{"formula": "LaGeI", "sg": "P-3m1", "case": "neutral missing germanium atom (VGe), relative to the pure elements, supercell of 24 atoms", "xc": "rVV10", "remark": "doubtful", "defect formation enthalpy ΔH_f [eV]": 0.43}
{"formula": "ordered Sn0.1Si0.9", "sg": "I-4", "case": "neutral silicon-on-tin antisite (SiSn), tin-rich, 40 atoms/cell", "xc": "DFT (LDA)", "remark": "doubtful: it includes the strain energy of another functional's geometry", "defect formation enthalpy ΔH_f [eV]": -0.13}